DFT results

- Ga$_3$InP$_3$As (Cm), biaxially strained by -3% in the (001) plane: PET-OMat-S (machine-learned potential) elastic strain energy 16.67 meV/atom, mean in-plane stress σ$_∥$ (positive = tensile) -4.038 GPa
- Fe2NiB (I-4), +0.5% biaxial strain in the (001) plane: SevenNet-l3i5 (machine-learned potential) elastic strain energy 0.408 meV/atom, mean in-plane stress σ$_∥$ (positive = tensile) 1.369 GPa
- Ga$_2$In$_2$As$_3$Sb (R3m), +1.5% uniaxial strain parallel to [0001]: GFN1-xTB (tight binding) elastic strain energy 1.449 meV/atom, uniaxial stress (tension positive) 1.181 GPa
- SnSiO$_4$ (P2$_1$), biaxially strained by -0.5% in the (010) plane: rigid-ion Morse (force field) (remark: doubtful: it relaxed to a cell whose proportions differ from the given one's by over 8%) elastic strain energy 0.108 meV/atom, mean in-plane stress σ$_∥$ (positive = tensile) -0.254 GPa
- SnGeSe$_2$ (R$\bar{3}$m), biaxially strained by -2.4% in the (0001) plane: DFT (PBE) elastic strain energy 8.157 meV/atom, mean in-plane stress σ$_∥$ (positive = tensile) -2.134 GPa
- CuAuRb$_6$O$_2$ (P$\bar{6}$m2), biaxially strained by +2.4% in the (0001) plane: DFT (PBEsol) elastic strain energy 1.995 meV/atom, mean in-plane stress σ$_∥$ (positive = tensile) 0.423 GPa
- Pb2HfTiO6 (P4mm), -1.5% biaxial strain in the (001) plane: MACE-MPA-0 (machine-learned potential) elastic strain energy 3.271 meV/atom, mean in-plane stress σ$_∥$ (positive = tensile) -2.174 GPa
- CoFe$_2$Mn (Cmmm), biaxially strained by +3% in the (100) plane: PET-OMat-S (machine-learned potential) elastic strain energy 13.92 meV/atom, mean in-plane stress σ$_∥$ (positive = tensile) 6.504 GPa
- Pd3Cd3Sb2 (Pm), +3% biaxial strain in the (010) plane: SCAN (remark: doubtful: it includes the strain energy of another functional's geometry) elastic strain energy -0.825 meV/atom
- SnSi$_3$ (P$\bar{4}$m2), biaxially strained by -3% in the (001) plane: GFN1-xTB (tight binding) elastic strain energy 14.76 meV/atom, mean in-plane stress σ$_∥$ (positive = tensile) -3.359 GPa
- PbFCl-type YOCl, biaxially strained by +4.5% in the (110) plane: PET-OMat-S+D3(BJ) (machine-learned potential) elastic strain energy 30.54 meV/atom, mean in-plane stress σ$_∥$ (positive = tensile) 5.831 GPa
- Nb$_4$AsP$_3$ (C2), -1.2% uniaxial strain parallel to [010]: PET-OMat-S (machine-learned potential) elastic strain energy 1.450 meV/atom, uniaxial stress (tension positive) -2.260 GPa
- Ti$_2$LaNaO$_6$ (P4/mmm), +1.6% uniaxial strain parallel to [110]: DFT (PBEsol) elastic strain energy 2.199 meV/atom, uniaxial stress (tension positive) 4.029 GPa
- Ga$_2$In$_2$SSe$_3$ (P3m1), [11$\bar{2}$0] axis strained by -3%, remaining dimensions unchanged: DFT (PBEsol) (remark: doubtful: it includes the strain energy of another functional's geometry) elastic strain energy 3.399 meV/atom
- NbVO$_4$ (P2$_1$), [100] axis strained by +3%, remaining dimensions unchanged: SevenNet-0 (machine-learned potential) elastic strain energy 4.911 meV/atom, uniaxial stress (tension positive) 4.673 GPa
- AlInZn$_2$O$_5$ (P6$_3$/mmc), biaxially strained by +1% in the (0001) plane: DFT (r2SCAN) elastic strain energy 2.010 meV/atom, mean in-plane stress σ$_∥$ (positive = tensile) 2.787 GPa
- MoTe$_2$, two-dimensional (2D) nanosheet, in-plane ε$_{xx}$ = ε$_{yy}$ = +6%: PET-OMat-S (machine-learned potential) elastic strain energy 74.24 meV/atom, average in-plane stress (tensile positive) 4.664 N/m
- rock-salt PbSe, biaxially strained by -2% in the (001) plane: DFT (r2SCAN) elastic strain energy 11.48 meV/atom, mean in-plane stress σ$_∥$ (positive = tensile) -3.197 GPa
- Sn$_4$CuAg$_{11}$ (Pm), -3% biaxial strain in (001), no Poisson relaxation: DFT (PBE) elastic strain energy 21.90 meV/atom, mean in-plane stress σ$_∥$ (positive = tensile) -6.606 GPa
- Si2CGe (Cm), +2% biaxial strain in the (010) plane, other dimensions held: DFT (PBEsol) elastic strain energy 10.08 meV/atom, mean in-plane stress σ$_∥$ (positive = tensile) 5.407 GPa
- GeCrTe$_3$ (R$\bar{3}$), biaxially strained by -1% in the (0001) plane: SevenNet-l3i5+D3(BJ) (machine-learned potential) elastic strain energy 1.373 meV/atom, mean in-plane stress σ$_∥$ (positive = tensile) -0.830 GPa
- AlHf$_5$SiC$_3$ (R3m), biaxially strained by +2% in the (0001) plane: SevenNet-0 (machine-learned potential) elastic strain energy 8.939 meV/atom, mean in-plane stress σ$_∥$ (positive = tensile) 4.554 GPa
- Ga$_3$Te$_2$Se, two-dimensional (2D) nanosheet, in-plane ε$_{xx}$ = ε$_{yy}$ = +3%: DFT-LDA elastic strain energy 12.94 meV/atom, average in-plane stress (tensile positive) 1.733 N/m
- Pb$_2$SSe (R$\bar{3}$m), biaxially strained by +0.5% in the (0001) plane: DFT (r2SCAN) elastic strain energy 0.319 meV/atom, mean in-plane stress σ$_∥$ (positive = tensile) 0.392 GPa